First-principles data

formula	system	theory	remark	enthalpy change from the free reactants at 298 K [kJ/mol]
the reactant complex of the gas-phase protolysis MoOCl3 + CH3CH(CH3)OH → MoO(CH3CH(CH3)O)Cl2 + HCl	doublet	ωB97M-V//ωB97X-D3(BJ)	not checked against measurements	-112.3
the product complex of the gas-phase protolysis NiCl2 + HI → NiClI + HCl	triplet	PW6B95-D3(BJ)//ωB97X-D3(BJ)	not checked against measurements	-53.3
reactant complex of the gas-phase protolysis Ni(tmeda)Cl2 + CH3CH(CH3)OH → Ni(CH3CH(CH3)O)(tmeda)Cl + HCl	triplet; tmeda: tetramethylethylenediamine	PBE0-D3(BJ)//ωB97X-D3(BJ)	not checked against measurements	-57.8
the reactant complex of the gas-phase oxidative addition Ru(dmbd)(CO)2 + HF → RuH(dmbd)F(CO)2	singlet; dmbd: 2,3-dimethylbutadiene	r2SCAN-D4//ωB97X-D3(BJ)	not checked against measurements	-29.7
pre-reactive complex of (CH3)3CNH2 and Ni(acac)2 on the gas-phase protolysis path eliminating acacH to give Ni((CH3)3CNH)(acac)	triplet; Hacac: acetylacetone (enol), acac: acetylacetonate	ωB97M-V//ωB97X-D3(BJ) (ωB97X-V for some structures)	not checked against measurements; a ground state's spin is unsure	-97.2
the reactant complex of the gas-phase ligand exchange BCl3 + Si(CH3)3(N(CH3)2) → BCl2N(CH3)2 + SiCl(CH3)3	singlet	ωB97M-V//ωB97X-D3(BJ)	not checked against measurements	-112.9
product complex of the gas-phase abstraction Sc(N(CH3)2)3 + O → Sc(CH3NCH2)(N(CH3)2)2 + OH	total spin 1	PBE0-D3(BJ)//ωB97X-D3(BJ)	not checked against measurements	-390.1
the reactant complex of the gas-phase ligand exchange MoO(CH3)3Cl + Al(CH3)3 → MoO(CH3)4 + Al(CH3)2Cl	singlet	PBE0-D3(BJ)//ωB97X-D3(BJ)	not checked against measurements	-56.5